Simulation summary

Ca2O4Sn [#55] by DFT-HSE06 => calculated smallest valence-to-conduction band separation at the same k-point 4.57 eV; vs lab value: band gap 5.05 eV